With r2SCAN-L, we obtain for zircon-type HoAsO<sub>4</sub> a net magnetic moment of 0.67 μB per atom.
Calculations on γ-TaNO with DFT-LDA yield a hole mass (harmonic mean over directions) of 1.036 m_e.
Calculations on the neutral oxygen vacancy (next to 3 Y and 1 Zr) in Y<sub>6</sub>ZrO<sub>12</sub> (R-3, No. 148) (38-atom cell) with r2SCAN+D3(BJ) yield a density of states within about 0.4 eV of the Fermi level of 0.632 states/eV per atom.
Calculations on Fe<sub>3</sub>In (P6<sub>3</sub>/mmc, No. 194) with r²SCAN yield a lattice constant a of 5.496 Å, a lattice constant c of 4.320 Å, a density of 8.298 g/cm³ and a mean distance to the nearest neighbour of 2.536 Å.
With r²SCAN, we obtain for a (1 0 0)-oriented surface of Hf<sub>2</sub>CuGa<sub>2</sub> (P4/mbm, No. 127) (6.3 Å film) a surface energy of 2.12 J/m².
With optB88-vdW, we obtain for a (1 1 0)-oriented surface of Fe<sub>2</sub>CoAl (F-43m, No. 216) (4.0 Å film) a net magnetic moment of 1.42 μB per atom.
Calculations on a (0001) slab of Rh<sub>2</sub>Pd<sub>3</sub> (about 11 Å thick ({111} on the underlying cubic axes), with Cu for the outermost Rh) with DFT-LDA yield a work function of 5.05 eV.
With HSE, we obtain for the (100) surface of Ni3Sn (I4/mmm) (5.6 Å film) a density of states within about 0.2 eV of the Fermi level of 0.477 states/eV per atom.
Calculations on a cadmium substitutional on magnesium in MgPd<sub>4</sub>In<sub>3</sub> (I4/mmm, No. 139) (1 in 4) with r²SCAN yield a lattice constant a of 4.616 Å, a lattice constant c of 12.83 Å, a mean distance from the doped site to its 8 nearest neighbours of 2.840 Å and a change in volume per atom of 0.383 %.
With HSE, we obtain for the (010) surface of InGa3AsSb3 (Cm) (8.3 Å film) a computed band gap of 0.00 eV.
Calculations on the neutral niobium vacancy (site 4 of 4) in Nb<sub>4</sub>VC<sub>2</sub>N<sub>3</sub> (P3m1, No. 156) (40-atom cell, from the pure elements) with r²SCAN yield a formation energy of 3.85 eV.
With HSE, we obtain for Si substituting for As (site 1 of 2) in Al3PAsSb (P3m1) (1 in 8) (remark: doubtful) a computed widest gap near the Fermi level of 1.040 eV.
With DFT-LDA, we obtain for a neutral Rh-on-Sn antisite (site 1 of 3) in Ba2RhIr3Sn4 (P-4m2) (30-atom cell) a density of states within about 0.4 eV of the Fermi level of 0.677 states/eV per atom.
With r2SCAN+D3(BJ), we obtain for an antimony substitutional on sulfur (site 7 of 10) in HfZr<sub>3</sub>NbS<sub>10</sub> (P3m1, No. 156) (1 in 30) a density of states within about 0.4 eV of the Fermi level of 0.246 states/eV per atom.
With GGA-PBEsol, we obtain for a manganese substitutional on ruthenium in RuCo<sub>2</sub>Al<sub>3</sub> (P4/mmm, No. 123) (1 in 4) a density of states within about 0.4 eV of the Fermi level of 0.517 states/eV per atom, a spin polarisation near the Fermi level of -14.87 %, a net spin moment of the cell of 2.621 μB and a largest spin moment on one atom of 2.468 μB.
With SevenNet-0 (machine-learned potential), we obtain for Sb substituting for Sn (site 2 of 2) in NbMoSn2S8 (Pmm2) (1 in 4) (remark: doubtful: it includes the strain energy of another functional's geometry) a substitution energy of 0.34 eV.